First-principles data

Calculations on orthorhombic Ti$_2$S (Pnnm, No. 58) with GGA-PBEsol yield an energy of formation of -1.23 eV/atom.
Calculations on orthorhombic Ca$_3$Pt$_2$Bi$_3$ (Cmcm, No. 63) with r²SCAN+rVV10 yield an energy of formation of -0.84 eV/atom.
With r²SCAN, we obtain for tetragonal Cd$_2$GeSiP$_4$ (I$\bar{4}$, No. 82) an energy of formation of -0.23 eV/atom.
Calculations on hexagonal Rh$_2$SnAs (P$\bar{6}$m2, No. 187) with r²SCAN yield an energy of formation of -0.44 eV/atom.
With r²SCAN, we obtain for BaMg2(PO4)2 (R-3) an energy of formation of -2.97 eV/atom.
Calculations on trigonal ordered Mg$_{0.125}$Zn$_{0.875}$O (P3m1, No. 156) with HSE yield an energy of formation of -1.69 eV/atom.
With r²SCAN, we obtain for Ni3Si (Pm-3m) an energy of formation of -0.43 eV/atom. In the lab, it shows a formation enthalpy of -149.1 kJ/mol, or -0.3863 eV/atom (298 K).
With r²SCAN, we obtain for cubic ordered Zr$_{0.25}$Ti$_{0.75}$N (Pm$\bar{3}$m, No. 221) an energy of formation of -1.87 eV/atom.